First-principles data

1. ZrAgGa2 [P4/mmm]: r²SCAN enthalpy of formation -0.41 eV/atom
2. YScAg4 [C2/m]: r2SCAN+SOC enthalpy of formation -0.31 eV/atom
3. CdHgZnSe3 [Pmm2]: r²SCAN enthalpy of formation -0.61 eV/atom
4. TaCuAl [Imma]: r²SCAN enthalpy of formation -0.32 eV/atom
5. ullmannite-type IrBiTe: r²SCAN enthalpy of formation -0.28 eV/atom
6. In5P2As3 [I-4m2]: AM05 (remark: doubtful: it includes the strain energy of another functional's geometry) enthalpy of formation -0.21 eV/atom
7. MgBi2ZrO6 [R-3]: PBEsol enthalpy of formation -2.16 eV/atom
8. SrNiCuZn [R3m]: r²SCAN enthalpy of formation -0.17 eV/atom
9. ZrPtPdIn [F-43m]: SevenNet-0 (machine-learned potential) enthalpy of formation -0.77 eV/atom
10. InAuSb2 [Cmmm]: r²SCAN enthalpy of formation -0.06 eV/atom
11. TiCoNiAl [Pmmm]: HSE06 (remark: doubtful: it includes the strain energy of another functional's geometry) enthalpy of formation -0.40 eV/atom
12. RhCu [Amm2]: r²SCAN enthalpy of formation 0.09 eV/atom